First-principles data

When NiIrZnSi in F-43m (at 6 GPa) is calculated with PET-OMat-S (machine-learned potential), the lowest zone-centre optic mode frequency (negative when imaginary) is 141.5 cm⁻¹.